First-principles data

1. MgSc4PdCu2 (space group R-3m), (11-20) slab, 4.7 Å thick: DFT-LDA average DOS within approximately ±0.2 eV of the Fermi level 1.141 states/eV per atom
2. MgPd2 (space group Pnma), (001) slab, 16.2 Å thick: rev-vdW-DF2 average DOS within approximately ±0.2 eV of the Fermi level 0.425 states/eV per atom